Simulation summary

Q: What does r2SCAN meta-GGA give for Na4AuTeO6 [C2/m]?
A: The net magnetization is 0.00 μ_B/atom.

Q: What does HSE06 hybrid DFT give for lithium iron fluoride (LiFeF₄) [I4₁md, No. 109]?
A: The net magnetization is 0.00 μ_B/atom.

Q: What does r2SCAN meta-GGA give for Nb2VAl [P42/mmc]?
A: The net magnetization is 0.00 μ_B/atom.

Q: What does r2SCANh give for Ca₂SiSe₄ [Pnma, No. 62]?
A: The net magnetization is 0.00 μ_B/atom.